First-principles data

optB88-vdW gives Ca3Ag2Al7 in R-3m a density of states within about 0.4 eV of the Fermi level of 0.393 states/eV per atom. rSCAN gives a neutral Cr antisite on the Co site in Cr2Co in I4/mmm (supercell size: 27 atoms) a density of states within about 0.4 eV of the Fermi level of 0.928 states/eV per atom. r2SCAN gives PtPdCu6 in P4/mmm a density of states within about 0.4 eV of the Fermi level of 0.388 states/eV per atom. PBEsol gives TiVSi4 in C2/m (remark: doubtful: it relaxed to a cell whose proportions differ from the given one's by over 8%) a density of states within about 0.4 eV of the Fermi level of 0.478 states/eV per atom. AM05 predicts that A15 Mo3Sn in Pm-3n has a density of states within about 0.4 eV of the Fermi level of 0.589 states/eV per atom. r2SCAN+SOC gives Cd substituting for Mg (next to 4 Pt and 4 Rh) in Mg3RhPt2 in P-3m1 (1/24 substitution) a density of states within about 0.4 eV of the Fermi level of 0.236 states/eV per atom. PBEsol predicts that MgRuFeP2 in I-4m2 has a density of states within about 0.4 eV of the Fermi level of 0.536 states/eV per atom. LDA+SOC gives LaYPo2 in P4/mmm a density of states within about 0.4 eV of the Fermi level of 0.789 states/eV per atom. r2SCAN+D3(BJ) predicts that Pt3TeS2Se3 in P3m1 (remark: doubtful) has a density of states within about 0.4 eV of the Fermi level of 0.211 states/eV per atom. rMS-RPBEl predicts that Au substituting for Pt in YbPt2 in Fd-3m (1 in 16) (remark: doubtful) has a density of states within about 0.4 eV of the Fermi level of 0.588 states/eV per atom. PBEsol gives YMn2Al2C in P4/mmm a density of states within about 0.4 eV of the Fermi level of 0.543 states/eV per atom, a spin polarisation near the Fermi level of -13.96 % and a largest spin moment on one atom of 0.933 μB. HSEsol gives a neutral vacancy on the Ca sublattice in Ca3TaNb3N8 in R-3m (supercell size: 30 atoms) a density of states within about 0.4 eV of the Fermi level of 0.182 states/eV per atom.